We ran r2SCAN on the Sr_{Na} defect in Na₂B₂Se₇ (space group P1̄) (sublattice concentration 1/8) and found that its lattice parameter along the a axis is 6.725 Å, its b is 8.283 Å, its c-axis lattice parameter is 11.25 Å, its average bond length at the dopant site (10 nearest neighbors) is 3.403 Å and its atomic volume change ΔΩ/Ω_0 is 0.853 %.

We ran r2SCAN on the Sn_{Ga} defect (next to 8 Ga and 4 Mg) in MgGa₆Al (space group P4/mmm) (4.17% Sn doping) and found that its lattice parameter along the a axis is 4.140 Å, its c-axis lattice parameter is 8.314 Å, its average bond length at the dopant site (12 nearest neighbors) is 3.026 Å and its atomic volume change ΔΩ/Ω_0 is 1.723 %.

We ran r2SCAN on Zr3MoRh2 (space group P4/mmm) and found that its lattice parameter along the a axis is 3.318 Å and its c-axis lattice parameter is 9.782 Å.

When the Co_{Ti} defect in rhombohedral BaTiO₃ (space group R3m) (sublattice concentration 1/9) is calculated with r2SCAN, the lattice parameter along the a axis is 5.682 Å, the c-axis lattice parameter is 6.996 Å, the average bond length at the dopant site (6 nearest neighbors) is 2.038 Å and the atomic volume change ΔΩ/Ω_0 is 0.095 %.

We ran PBEsol on the P_{N} defect in TiMoCN (space group P6₃mc) (sublattice concentration 1/8) and found that its lattice parameter along the a axis is 2.924 Å, its c-axis lattice parameter is 11.18 Å, its average bond length at the dopant site (6 nearest neighbors) is 2.336 Å and its atomic volume change ΔΩ/Ω_0 is 3.372 %.

We ran r2SCAN on the Ag_{Ru} defect (site 11 of 11) in Ru₁₁Rh₃ (space group P3m1) (9.09% Ag doping) and found that its lattice parameter along the a axis is 2.710 Å, its c-axis lattice parameter is 30.40 Å, its average bond length at the dopant site (12 nearest neighbors) is 2.807 Å and its atomic volume change ΔΩ/Ω_0 is 1.946 %.

When the Os_{Fe} defect in ScFeSi (space group P4/nmm) (sublattice concentration 1/8) is calculated with r2SCAN, the lattice parameter along the a axis is 3.964 Å, the c-axis lattice parameter is 6.000 Å, the average bond length at the dopant site (4 nearest neighbors) is 2.378 Å and the atomic volume change ΔΩ/Ω_0 is 1.829 %.

We ran r2SCAN on the W_{Nb} defect in NiNbP₂ (space group P6₃/mmc) (sublattice concentration 1/8) and found that its lattice parameter along the a axis is 3.369 Å, its c-axis lattice parameter is 11.35 Å, its average bond length at the dopant site (8 nearest neighbors) is 2.582 Å and its atomic volume change ΔΩ/Ω_0 is -0.624 %.